K2TlCdBr6 (space group P21/c, monoclinic) by r2SCAN+rVV10 -> nearest-neighbour bond length d(Cd–Br) 2.74 Å, nearest-neighbour bond length d(Tl–Br) 2.92 Å, nearest-neighbour bond length d(K–Br) 3.27 Å
C2H14N2O6P2 (space group P21/c) by r2SCAN+rVV10 -> nearest-neighbour bond length d(H–O) 1.02 Å, nearest-neighbour bond length d(H–N) 1.04 Å, nearest-neighbour bond length d(C–H) 1.09 Å, nearest-neighbour bond length d(H–P) 1.40 Å, nearest-neighbour bond length d(P–O) 1.51 Å